GGA-PBEsol run on PdAl2Se4 [No. 121] finished: DOS within ~0.2 eV of E_F = 0.581 states/eV per atom
r²SCAN+SOC run on LaNb2Ru3 [No. 123] finished: DOS within ~0.2 eV of E_F = 0.612 states/eV per atom
r2SCAN meta-GGA run on cubic perovskite BaMoO3, +3.6% biaxial strain in the (001) plane finished: DOS within ~0.2 eV of E_F = 0.433 states/eV per atom, strain energy = 33.47 meV atom⁻¹, average in-plane stress (σ_xx + σ_yy)/2 (tensile > 0) = 10.99 GPa
HSE06 hybrid DFT run on TbGeBi [No. 63] finished: DOS within ~0.2 eV of E_F = 0.309 states/eV per atom, spin polarisation of the electronic states near the Fermi level = -0.02 %, highest spin magnetic moment among all atomic sites = 6.085 μ_B
GGA-PBEsol run on AgNi2VS4 [No. 111], +2.4% uniaxial strain along [110], other dimensions held finished: DOS within ~0.2 eV of E_F = 0.798 states/eV per atom, spin polarisation of the electronic states near the Fermi level = -44.24 %, highest spin magnetic moment among all atomic sites = 0.490 μ_B, strain energy = 2.557 meV atom⁻¹, uniaxial normal stress (compression negative) = 1.712 GPa
WC run on Mg5Pd [No. 123] finished: DOS within ~0.2 eV of E_F = 0.343 states/eV per atom
HSE06 hybrid DFT run on Mg6IrAg2 [No. 164], on the lattice of Mg6IrRh2 finished: DOS within ~0.2 eV of E_F = 0.301 states/eV per atom
DFT-LDA run on Hf3Se2 [No. 139] finished: DOS within ~0.2 eV of E_F = 0.356 states/eV per atom
AM05 run on InGa3NAs3 [No. 6] finished: DOS within ~0.2 eV of E_F = 0.049 states/eV per atom
GGA-PBEsol run on iridium(VI) oxide [No. 182] finished: DOS within ~0.2 eV of E_F = 0.634 states/eV per atom
r2SCAN meta-GGA run on ScTiRe4 [No. 216], on the lattice of ScTiMn4 finished: DOS within ~0.2 eV of E_F = 0.758 states/eV per atom
HISS run on C11b Cr2Al, +0.8% biaxial strain in the (110) plane finished: DOS within ~0.2 eV of E_F = 0.383 states/eV per atom, average Fermi velocity = 5.572 10⁵ m/s, strain energy = 2.177 meV atom⁻¹, average in-plane stress (σ_xx + σ_yy)/2 (tensile > 0) = 3.480 GPa
HISS run on SrMgGa4 [No. 187] finished: DOS within ~0.2 eV of E_F = 0.198 states/eV per atom
DFT-LDA run on Co5Al4Pb [P4/mmm] finished: DOS within ~0.2 eV of E_F = 0.584 states/eV per atom
SCAN run on LaNi2P2 [No. 139] finished: DOS within ~0.2 eV of E_F = 0.396 states/eV per atom
r²SCAN+SOC run on Sr2Y [R-3m], on the lattice of Sr2Ca finished: DOS within ~0.2 eV of E_F = 2.308 states/eV per atom, average Fermi velocity = 1.727 10⁵ m/s